DFT results

amorphous HfF4, reaction HfI4* → Hf vacancy + HfI4(g) at a top Hf atom (originally bonded to 6 F), 1.39 nm² cell by r2SCAN+rVV10 (remark: not checked against measurements; a state may be metastable; one site of one small amorphous model) → ΔE$_{des}$ of the etch product 1.76 eV
AlF$_{3}$ in the amorphous phase, reaction Al(HCOO)* + 2 F* → Al vacancy + AlF2(HCOO)(g) at a top Al atom (originally bonded to 5 F), cell area 1.39 nm² by RPBE//r2SCAN+rVV10 (remark: not checked against measurements; one site of one small amorphous model) → ΔE$_{des}$ of the etch product 2.39 eV
fluorinated α-phase Al$_{2}$O$_{3}$(0001) with 10.2 F per square nanometre, reaction Al(NH3)* + 3 F* → Al vacancy + AlF3(NH3)(g) at a top Al atom (originally bonded to 3 F and 3 O), on a reconstructed surface, cell area 1.37 nm² by r2SCAN+rVV10 (remark: not checked against measurements; a state may be metastable; the starting site has a lower form; the surface has many rebuilt forms, and lower ones may exist) → ΔE$_{des}$ of the etch product 5.14 eV
wurtzite-type ZnO(10$\bar{1}$0), clean surface, reaction ZnCl2(PEt3)2* + 2 H* (on O) → Zn vacancy holding 2 H + ZnCl2(PEt3)2(g) at a top Zn atom (originally bonded to 3 O), cell area 1.34 nm² by r2SCAN+rVV10 (remark: not checked against measurements) → ΔE$_{des}$ of the etch product 3.71 eV
β-ZrF4(100) with one added ZrF4 unit, reaction Zr(hfac)* + 3 F* → ZrF3(hfac)(g) at the added Zr atom (originally bonded to 6 F), 1.54 nm² cell by r2SCAN+rVV10 (remark: not checked against measurements) → ΔE$_{des}$ of the etch product 2.51 eV
LaF3(0001), reaction LaBr3* → La vacancy + LaBr3(g) at a top La atom (originally bonded to 9 F), 1.33 nm² cell by r2SCAN+rVV10 (remark: not checked against measurements) → ΔE$_{des}$ of the etch product 6.89 eV
β-ZrF$_{4}$(100) plus one ZrF$_{4}$ formula unit, reaction Zr(hfac)2* + 2 F* → ZrF2(hfac)2(g) at the added Zr atom (originally bonded to 6 F), cell area 1.54 nm² by r2SCAN+rVV10 (remark: not checked against measurements) → ΔE$_{des}$ of the etch product 2.61 eV
bare (111) facet of bixbyite-structured In$_{2}$O$_{3}$, reaction InCl3(CH3CN)2* + 3 H* (on O) → In vacancy holding 3 H + InCl3(CH3CN)2(g) at a top In atom (originally bonded to 5 O), cell area 1.78 nm² by rev-vdW-DF2//r2SCAN+rVV10 (remark: not checked against measurements; a state may be metastable) → ΔE$_{des}$ of the etch product 2.81 eV
fluorinated monoclinic ZrO2(-111), with 18.0 F per nm², reaction Zr(HCOO)4* → Zr vacancy + Zr(HCOO)4(g) at a top Zr atom (originally bonded to already come out onto the surface, 6.4 Å from its site, and has 6 F), in a rebuilt form of the surface, 1.33 nm² cell by HSE06-D3(BJ)//r2SCAN+rVV10 (remark: not checked against measurements; includes a rearrangement of the surface; the surface has many rebuilt forms, and lower ones may exist; the surface is metastable, as it has a lower form) → ΔE$_{des}$ of the etch product 3.97 eV
fluorinated β-Ga$_{2}$O$_{3}$(010) with 11.6 F/nm², reaction Ga(OH)2* + F* → Ga vacancy + GaF(OH)2(g) at a top Ga atom (originally bonded to 3 F and 2 O), cell area 1.37 nm² by HSE06-D3(BJ)//r2SCAN+rVV10 (remark: not checked against measurements; the surface is metastable, as it has a lower form) → ΔE$_{des}$ of the etch product 4.93 eV
fluorinated rutile SnO2(110), with 9.3 F per nm², reaction SnH2* + 2 F* → Sn vacancy + SnH2F2(g) at a top Sn atom (originally bonded to 5 O and 1 F), 1.29 nm² cell by ωB97M-V//r2SCAN+rVV10 (remark: not checked against measurements; a state may be metastable; sensitive to the slab's thickness) → ΔE$_{des}$ of the etch product 3.38 eV
bare (111) facet of bixbyite-structured Y$_{2}$O$_{3}$, reaction Y(acac)3* + 3 H* (on O) → Y vacancy holding 3 H + Y(acac)3(g) at a top Y atom (originally bonded to 5 O), cell area 1.94 nm² by r2SCAN+rVV10 (remark: not checked against measurements; a state may be metastable) → ΔE$_{des}$ of the etch product 5.75 eV
(001) surface of SnF$_{4}$, reaction Sn(NH3)* + 4 F* → Sn vacancy + SnF4(NH3)(g) at a top Sn atom (originally bonded to 6 F), cell area 1.65 nm² by r2SCAN+rVV10 (remark: not checked against measurements) → ΔE$_{des}$ of the etch product 4.67 eV
(110) surface of MgF$_{2}$, reaction MgBr* + F* → Mg vacancy + MgFBr(g) at a top Mg atom (originally bonded to 5 F), cell area 1.58 nm² by RPBE//r2SCAN+rVV10 (remark: not checked against measurements; a state may be metastable) → ΔE$_{des}$ of the etch product 2.83 eV
amorphous HfO$_{2}$ with 6.7 F/nm², reaction HfH2* + 2 F* → Hf vacancy + HfH2F2(g) at a top Hf atom (originally bonded to 5 F and 1 O), cell area 1.19 nm² by ωB97M-V//r2SCAN+rVV10 (remark: not checked against measurements; one patch of a glass that a learned potential made; the surface is metastable, as it has a lower form) → ΔE$_{des}$ of the etch product 4.62 eV
(111) surface of BaF$_{2}$, reaction Ba(acac)* + F* → Ba vacancy + BaF(acac)(g) at a top Ba atom (originally bonded to 7 F), cell area 1.48 nm² by HSE06-D3(BJ)//r2SCAN+rVV10 (remark: not checked against measurements) → ΔE$_{des}$ of the etch product 5.36 eV
anatase TiO$_{2}$(101) fluorinated to 10.3 F per nm², reaction Ti(acac)4* → Ti vacancy + Ti(acac)4(g) at a top Ti atom (originally bonded to 4 O and 2 F), cell area 1.16 nm² by HSE06-D3(BJ)//r2SCAN+rVV10 (remark: not checked against measurements; crowded by its periodic images) → ΔE$_{des}$ of the etch product 3.83 eV
adatom-bearing Co(0001), reaction Co(Me2amd)2* → Co(Me2amd)2(g) (Me2amd = N,N'-dimethylacetamidinate) at the added Co atom (originally bonded to 3 Co), cell area 1.31 nm² by r2SCAN+rVV10 (remark: not checked against measurements; a state may be metastable; another spin state is close in energy) → ΔE$_{des}$ of the etch product 4.29 eV
exposed (100) plane of delta-phase ZnCl$_{2}$, reaction Zn(NMe2)* + Cl* → Zn vacancy + ZnCl(NMe2)(g) at a top Zn atom (originally bonded to 4 Cl), cell area 1.82 nm² by HSE06-D3(BJ)//r2SCAN+rVV10 (remark: not checked against measurements) → ΔE$_{des}$ of the etch product 3.21 eV
(10$\bar{1}$4) surface of NiCl$_{2}$, reaction Ni(NH3)* + 2 Cl* → Ni vacancy + NiCl2(NH3)(g) at a top Ni atom (originally bonded to 5 Cl), cell area 1.44 nm² by HSE06-D3(BJ)//r2SCAN+rVV10 (remark: not checked against measurements) → ΔE$_{des}$ of the etch product 3.20 eV
NiF2(110), reaction Ni(hfac)* + F* → Ni vacancy + NiF(hfac)(g) at a top Ni atom (originally bonded to 5 F), 1.20 nm² cell by r2SCAN+rVV10 (remark: not checked against measurements) → ΔE$_{des}$ of the etch product 5.83 eV
(10$\bar{1}$4) surface of CoCl$_{2}$, reaction Co(CO)2* + 2 Cl* → Co vacancy + CoCl2(CO)2(g) at a top Co atom (originally bonded to 5 Cl), cell area 1.49 nm² by ωB97M-V//r2SCAN+rVV10 (remark: not checked against measurements; another spin state is close in energy) → ΔE$_{des}$ of the etch product 1.56 eV
clean MgO(100), reaction MgCl2(TMEDA)* + 2 H* (on O) → Mg vacancy holding 2 H + MgCl2(TMEDA)(g) (TMEDA = tetramethylethylenediamine) at a top Mg atom (originally bonded to 5 O), cell area 1.41 nm² by r2SCAN+rVV10 (remark: not checked against measurements; a state may be metastable) → ΔE$_{des}$ of the etch product 2.04 eV
fluorinated ($\bar{1}$11) facet of m-ZrO$_{2}$ carrying 18.0 F per square nanometre, reaction Zr(CO)* + 4 F* → Zr vacancy + ZrF4(CO)(g) at a top Zr atom (originally bonded to already come out onto the surface, 6.4 Å from its site, and has 6 F), on a reconstructed surface, cell area 1.33 nm² by rev-vdW-DF2//r2SCAN+rVV10 (remark: not checked against measurements; a state may be metastable; the surface has many rebuilt forms, and lower ones may exist; the surface is metastable, as it has a lower form) → ΔE$_{des}$ of the etch product 2.16 eV